First-principles data

## CaAg6Cl8 (P-3)
r2SCAN+rVV10 shifted to the HSE06 gap results
refractive index at 589 nm (across c): 2.05
refractive index at 589 nm (along c): 1.97

## CuBaP (P-6m2)
r2SCAN shifted to the HSE06 gap results
refractive index at 589 nm (across c): 5.50
refractive index at 589 nm (along c): 4.48

## FeAsTe (P21)
r2SCAN shifted to the HSE06 gap results
refractive index at 589 nm (along b): 4.83
refractive index at 589 nm (nearly perpendicular to the ab plane): 5.07
refractive index at 589 nm (at 4° from a): 5.16

## MnLuRbTe₃ (Cmcm)
r2SCAN+rVV10 shifted to the HSE06 gap results
refractive index at 589 nm (along a): 2.94
refractive index at 589 nm (along b): 2.58
refractive index at 589 nm (along c): 3.00